First-principles data

crystal & space group & theory & formation energy [eV per atom] & experiment \\
\hline
cubic In$_3$Si$_{23}$ & #223 & r2SCAN & 0.13 & - \\
RhZn & Pm-3m & r2SCAN & -0.43 & - \\
CaNiSiN & P4/nmm & r2SCAN & -1.01 & - \\
Y6CN2 & C2/m & r2SCAN & -0.97 & - \\
monoclinic AgMg$_2$InSe$_4$ & #8 & r2SCAN & -0.98 & - \\
Ce3Au2Bi2Sb & P63/mmc & r2SCAN+rVV10 & -0.97 & - \\
CaTe & F-43m & r2SCAN & -1.64 & CaTe (B1, Fm-3m): formation enthalpy -263.6 kJ/mol (298.15 K) \\
TbZrB4 & P6/mmm & r2SCAN & -0.85 & - \\